First-principles data

Task: estimate the ωB97M-V/SMD//B3LYP-D4 result for the intermediate in the aqueous cleavage of the Si-Si bond of SiH(OH)-Si on an edge of a ten-atom cage cut from silicon and capped with H, as on a (100) face (a cluster model of silicon) by water (helped by NH3) (3 further explicit waters, etchant at 1 mol/L, direct path with no adduct; at this point: with the bond broken and a new group on the center).
Answer: net atomic charge of the silicon centre from intrinsic atomic orbitals 1.22 e and q_IAO(leaving Si) -0.41 e

Task: estimate the ωB97M-V/SMD//B3LYP-D4 result for the aqueous oxidation of the Si-Si bond of SiH(OH)2-SiH3 (a cluster model of silicon) by peracetic acid with HF (3 further explicit waters, etchant at 1 mol/L, its parts already together, multistep oxidation) (remark: this method missed its lab check).
Answer: electronic energy of the reactant complex relative to the isolated reactants -49.0 kJ mol⁻¹, ΔE_elec of TS1 (Si–O formation, H transfer) vs. separated reactants 2.6 kJ mol⁻¹, electronic energy ΔE of the first intermediate (an adduct) with the separated reactants as zero -2.6 kJ mol⁻¹, second-step (H transfer) transition-state electronic energy relative to the reactants at infinite separation -0.8 kJ mol⁻¹, electronic energy of the second reaction intermediate (adduct) measured from the reactants at infinite separation -20.1 kJ mol⁻¹ and electronic energy of the third transition state relative to the separated reactants (2 Si-O bonds form, Si-Si breaks and O-O breaks) 18.7 kJ/mol

Task: estimate the r²SCAN result for a Zn atom (bonded to 4 O; 3.64 Å from the defect) at interstitial H (charge +1; as a hydroxyl; nearest metals Ga at 2.4 Å, Ga at 2.4 Å, Zn at 2.5 Å, Zn at 2.6 Å and Zn at 2.9 Å) in amorphous gallium-zinc oxide (1:1 Ga:Zn) (remark: not checked against measurements; a learned potential made the glass; without the cell's charged background, about 0.2 eV higher per unit of positive charge; with the core hole its sign may differ).
Answer: initial-state ΔBE(Zn 1s) vs. the Zn mean in the defect-free film 0.54 eV and initial-state Zn 1s core-level binding energy shift relative to the same atom in the defect-free structure 0.50 eV

Q: What does harmonic transition-state theory on rev-vdW-DF2 give for the reaction SiH3CH3* → CH3* + SiH3* on Ru/Si-terminated CsCl-type RuSi(110) precovered with 3.1 PF3 per nm² (periodic surface cell of 0.97 square nanometres) (remark: this method missed its lab check on clean surfaces' barriers; the surface itself rearranges)?
A: The log10 of the backward rate constant in site⁻¹ s⁻¹ at 300 °C and unit coverages is 7.0 and the common logarithm of the reaction probability per surface collision from the gas phase at 300 °C, layer blocking not included is -3.4.

Q: What does GGA-PBEsol give for polar o-Hf₀.₅Zr₀.₅O₂ with 6.25% of the cations replaced by Ba and 3.12% of the O sites left vacant as compensation (epitaxially strained to the (111) plane of the polar phase at -2% biaxial strain, in its own lowest-energy orientation, single Hf₁₅Zr₁₅Ba₂O₆₂ SQS) (remark: not checked against measurements)?
A: The energy difference from the polar Pca2_1 film, E − E_film(Pca2_1) is 0.0 meV per formula unit.

Q: What does r²SCAN give for an In atom (bonded to 6 O; to 5 O without the defect; 3.78 Å from the defect) at an O vacancy holding two H (charge +2; as one H on metal and a hydroxyl; the missing O was bonded to 3 In and 1 Ga; nearest metals Ga at 2.0 Å, In at 2.1 Å, In at 2.2 Å, In at 2.4 Å and In at 3.6 Å) in amorphous In-Ga oxide (In:Ga = 3:1) (remark: not checked against measurements; a learned potential made the glass; without the cell's charged background, about 0.2 eV higher per unit of positive charge; with the core hole its sign may differ)?
A: The initial-state ΔBE(In 1s) vs. the In mean in the defect-free film is -0.20 eV and the initial-state In 1s core-level binding energy shift relative to the same atom in the defect-free structure is 0.17 eV.

Task: estimate the r2SCAN with a full core hole result for an O atom (neighbours Zn at 1.83 Å (which has 3 O), Ga at 1.85 Å (4 O), Ga at 2.15 Å (5 O)) in a-InGaZnO₄ (low density, 4.75 g/cc) (no defects, quench #8, broadening = 1 eV, energy calibrated to expt. ZnO peak) (remark: such values missed their lab check; a learned potential made the glass).
Answer: onset energy of the oxygen K-edge NEXAFS spectrum at the 0.25 Mb level 531.05 eV, centroid energy of the O K-edge absorption spectrum between 528 and 548 eV 538.51 eV, O K-edge XANES peak energy (peak 1 of 4) 533.5 eV, O K-edge photoabsorption peak location (no. 2 of 4) 537.5 eV, photon energy at the 3rd of 4 O K-edge absorption maxima 539.5 eV and position of the 4th of 4 absorption peaks at the O K edge 544.1 eV

Q: What does r²SCAN give for Sn on Hf's site next to interstitial Li in monoclinic HfO2 (space group P21/c) (net spin 0 μB at charge +1 and 1 μB at charge 0) (remark: one charge is never the lowest (negative U); the host also self-traps holes; such energies were too low in their lab check)?
A: The vertical photoluminescence energy for hole capture at charge 0 is 2.51 eV.

Task: estimate the binary-encounter-Bethe (BEB) theory on G0W0 levels//ωB97X-D3(BJ) result for gaseous Se(CF3) (name: (trifluoromethyl)selenium) (remark: not checked against measurements).
Answer: Maxwellian-averaged ionization rate coefficient at an electron temperature of 2 eV 1.6e-16 m³/s, Maxwellian-averaged ionization rate coefficient at an electron temperature of 3 eV 1.4e-15 m³/s, Maxwellian-averaged ionization rate coefficient at an electron temperature of 5 eV 9.2e-15 m³/s and Maxwellian-averaged ionization rate coefficient at an electron temperature of 10 eV 5.1e-14 m³/s

Q: What does PBEsol on r2SCAN geometries give for potassium diffusion via vacancies in Mo₃Si (space group Pm3̄n) (replacing molybdenum, with a molybdenum-site vacancy as its partner) (remark: the same calculation in r2SCAN missed its lab check)?
A: The extrinsic diffusion activation energy (fixed vacancy concentration) is 2.10 eV.

Q: What does r2SCAN+rVV10 give for an individual H atom on a defect-free, free-standing trigonal prismatic (1H) MoS₂ monolayer (at its landing site)?
A: The maximum guest harmonic frequency in the rigid-sheet approximation is 2138 cm-1, the harmonic frequency of the adsorbate's 2nd highest mode (frozen substrate) is 638 cm-1 and the 3rd highest harmonic normal-mode frequency of the guest with all host atoms frozen is 570 cm-1.

Q: What does LAK on r2SCAN geometries give for an O atom (bonded to 2 In and 2 Zn; 3.48 Å from the defect) at interstitial H (charge -1; as a hydroxyl; nearest metals Zn at 2.0 Å, Zn at 2.3 Å, Zn at 2.5 Å, Zn at 2.5 Å and Zn at 2.8 Å) in amorphous indium-zinc oxide (1:5 In:Zn) (remark: such values missed their lab check; a learned potential made the glass; it may ionize in a larger cell; metals trap two of the electrons, and in HSE06 such forms are almost never as stable as charge +1)?
A: The NQCC C_Q for ¹⁷O is -1.52 MHz.

Q: What does r2SCAN on HSE06 geometries give for tungsten on the germanium site in rutile GeO₂ (charge +1, spin 1/2, about D2h symmetry, nucleus: O with 1 W at 1.92 Å and 2 Ge at 1.92 Å, 1.92 Å from the atom with the most spin, mean of 2 alike)?
A: The eQV_zz/h at the ¹⁷O nucleus is 4.62 MHz and the net spin within the atom's Voronoi cell is -0.001 electrons.

Task: estimate the rev-vdW-DF2 result for an ordered monolayer of the sulfonic acid C10H5F17O3S (R-SO3H → RSO3* + ½ H2, R = 1H,1H,2H,2H-perfluorodecyl) on bare Ta(110) (remark: this kind of calculation missed its lab check).
Answer: most stable coverage by energy per molecule (among 2.61, 3.26 and 3.72) 3.26 molecules/nm²

Q: What does r²SCAN give for Pd at the Σ9 (221)[1-10] symmetric tilt grain boundary in bcc Mo (one solute atom per 0.89 nm²) (remark: this method missed its lab check)?
A: The segregation energy at the most stable site, relative to a substitutional site in bulk Mo (negative = favorable segregation) is -1.51 eV.

Task: estimate the transition-state theory with Eckart tunneling on CCSD(T)//ωB97X-D3(BJ) result for the gas-phase conversion of W(OH)₂F₄ to W(OH)₃F₃ via protonolysis by H₂O with release of HF (remark: the same calculation in ωB97M-V missed its lab check on rates; its basis overbinds saddles with such heavy atoms, so the barrier is probably too low).
Answer: log₁₀ of the rate coefficient in cm³ molecule⁻¹ s⁻¹ at 100 °C in the high-pressure limit -22.1, log₁₀ of the rate coefficient in cm³ molecule⁻¹ s⁻¹ at 200 °C in the high-pressure limit -20.6, log₁₀ of the rate coefficient in cm³ molecule⁻¹ s⁻¹ at 300 °C in the high-pressure limit -19.6 and log₁₀ of the rate coefficient in cm³ molecule⁻¹ s⁻¹ at 400 °C in the high-pressure limit -19.0

Q: What does HSE give for interstitial Mo in monoclinic ZrO2 (space group P21/c) (remark: a lower state may be missing; a charge may not be stable; this method missed its lab check)?
A: The lowest thermodynamically stable charge state is -2 e.

Q: What does optB88-vdW//rev-vdW-DF2 give for the ligand-loss step Al(CH₃CH(CH₂)CH₃)3Cl(ad) → Al(CH₃CH(CH₂)CH₃)2Cl(ad) + CH₃CH(CH₂)CH₃(ad) on the Al/Ru-terminated RuAl(110) slab (remark: this method puts whole depositions too far uphill)?
A: The ΔE_rxn (species adsorbed separately) is -1.12 eV.

Q: What does HSE give for diffusion of the O vacancy along the Σ3 (112)[1-10] symmetric tilt grain boundary in rock-salt MgO (charge 0) (remark: the same calculation in r2SCAN missed its lab check; not relaxed in its magnetic state)?
A: The lowest-direction migration energy relative to bulk is -1.96 eV and the migration barrier in the easiest direction minus the bulk's, plus the segregation energy is -2.73 eV.

Task: estimate the r²SCAN result for an In atom (with a share of the trapped electrons; neighbours O at 2.14, 2.20, 2.22, 2.30 and 2.53 Å; nearest metal In at 2.93 Å; 2.17 Å from the defect) at an O vacancy holding one H (charge -1; as H on metal; the missing O was bonded to 2 In and 2 Zn; nearest metals In at 1.9 Å, Zn at 2.1 Å, Zn at 2.1 Å, In at 2.2 Å and Zn at 3.5 Å) in amorphous indium-zinc oxide (1:2 In:Zn) (remark: a learned potential made the glass; it may ionize in a larger cell; metals trap two of the electrons, and in HSE06 such forms are almost never as stable as charge +1).
Answer: ns(defect) − ns(no defect) within the same atom's sphere 0.11

Task: estimate the r²SCAN result for boron segregated at the Ir(111)∥N-terminated wz-AlN(0001̄) coincidence interface (solute coverage 1 atom per 0.77 nm², 4:3 coincidence cell, 30° rotation, AlN strained 1% and 1%) (remark: not checked against measurements; an idealized interface, with no sites tried inside the AlN; the fracture surfaces are metastable).
Answer: free surface segregation energy, bulk Ir interstitial site → Ir fracture surface (negative when surface-bound) -2.10 eV

Task: estimate the r²SCAN result for substitutional Ti–V_Ni pair diffusion along the Σ3 (111)[11̄0] symmetric tilt grain boundary in CsCl-type NiAl (remark: not checked against measurements; the defect's lowest form includes an antisite, and might come apart).
Answer: defect segregation energy with respect to bulk NiAl (negative = bound) -1.27 eV

Task: estimate the HSE06-D3(BJ)//r2SCAN+rVV10 result for the reaction GeCl2(g) + Cl* → GeCl3* (insertion in a surface bond) at a surface Ge atom on Ge(001)-2x1:Cl (2.56 nm² simulation cell) (remark: not checked against measurements).
Answer: binding energy before reaction (negative if bound) -0.44 eV and reaction energy ΔE, separated reactants → product -0.98 eV

Task: estimate the HSE06 + one-dimensional multiphonon theory result for Cl on As's site in zinc-blende GaAs (space group F-43m) (net spin 0 μB at charge +2 and 1 μB at charge +1) (remark: one charge is never the lowest (negative U); near or past the s-wave limit, so it only shows fast capture; such values missed their lab check badly, and real capture can be far faster).
Answer: direct MPE electron capture cross section at 300 K (initial charge +2) 2.5e-12 cm², direct MPE electron capture cross section at 150 K (initial charge +2) 3.4e-12 cm², direct MPE electron capture cross section at 450 K (initial charge +2) 1.9e-12 cm², direct multiphonon rate coefficient for electron capture at T = 300 K into the defect with initial charge q = +2 0.00012 cm³/s and apparent activation energy for thermally activated electron capture, from σn(T) near 300 K, capture at charge +2 -0.01 eV

Task: estimate the ωB97X-D3(BJ) result for the reactant complex of the gas-phase protolysis Ti(CH3CH(CH3)O)4 + HCl → Ti(CH3CH(CH3)O)3Cl + CH3CH(CH3)OH (singlet state).
Answer: scissile Ti–O bond distance 1.85 angstrom, Mayer bond index of the Ti-O bond that the reaction cleaves 0.78, scissile H–Cl bond distance 1.33 angstrom, Mayer bond index of the H-Cl bond that the reaction cleaves 0.87, Ti–Cl separation for the bond created by the reaction 4.13 angstrom and MBO of the Ti–Cl bond that forms in the reaction 0.04

Task: estimate the r2SCAN+rVV10 result for Sn(NMe2)4 adsorbed on a free monolayer of WS2 (non-dissociative adsorption, θ = 0.72 nm⁻²).
Answer: shortest nonbonded H···S distance between adsorbate H and surface S 2.80 angstrom and largest Δr(Sn–N) upon adsorption 0.010 angstrom

Q: What does GGA-PBEsol give for wurtzite GaN containing 33.3 at.% neodymium relative to total cations (unstressed single-domain crystal, disorder represented by a single Ga₃₂Nd₁₆N₄₈ quasirandom cell) (remark: not checked against measurements)?
A: The piezoelectric tensor element e33 is 1.36 C m⁻², the piezoelectric tensor element e31 is -0.80 C m⁻², the piezoelectric tensor element e15 is -0.45 C m⁻² and the e31,f is -1.49 C m⁻².

Task: estimate the rev-vdW-DF2 result for the band of the scissor of NH2 bonded to Si (6 modes per cell) at the reacting site before the step N-H* + HfBr4 → N-HfBr3* + HBr on β-Si₃N₄(0001) with NH₂ and NH coverages of 6.0 and 6.0 nm⁻² (slab model with a cell area of 1.5 nm²) (remark: such values missed their lab check in r2SCAN+rVV10).
Answer: intensity-weighted ⟨ν̃_harm⟩ 1484 cm-1

Q: What does BEEF-vdW on rev-vdW-DF2 geometries give for an ordered monolayer of the alkyne C6H10 (Si-H* + R-C≡CH → Si-CH=CHR*, R = butyl) on hydrogen-terminated silicon (110) surface with a single hydrogen atom on every outermost silicon atom (coverage 3.19 molecules nm⁻², 2 per surface cell) (remark: not checked against measurements)?
A: The reaction energy per molecule relative to the uncoated surface and gas-phase molecules (negative = favorable) is -2.07 eV.

Q: What does ωB97M-V//ωB97X-D3(BJ) give for the pre-reactive complex for the protonolysis reaction PtF₅I + HI → PtF₄I₂ + HF in the gas phase (multiplicity = 3) (remark: not checked against measurements; strong spin-orbit coupling is left out)?
A: The enthalpy relative to the separated reactants at 298 K is -70.4 kJ mol⁻¹.

Q: What does detailed balance with unit sticking on rev-vdW-DF2 give for the SiF₄/Ir(100) adsorption system (remark: this method missed its lab check on binding energies)?
A: The lg(k_des/s⁻¹) at T = 200 °C is 13.1, the lg(k_des/s⁻¹) at T = 300 °C is 13.3 and the lg(k_des/s⁻¹) at T = 400 °C is 13.4.

Q: What does PBE0-D3(BJ)/SMD//B3LYP-D4 with no outer waters give for the aqueous conversion of [WO2(C2H2O3)(OH)2]²⁻ (distorted octahedral, singlet, ligand bound by 1 alcohol O and 1 carboxyl O) to [WO3(C2H2O3)(H2O)]²⁻ (octahedral, singlet, ligand bound by 1 alcohol O and 1 carboxyl O) (balanced by liquid water; ligand, in any protonation state: glycolate) (remark: not checked against measurements)?
A: The standard free energy change ΔG° at 25 °C is 5.2 kJ mol⁻¹.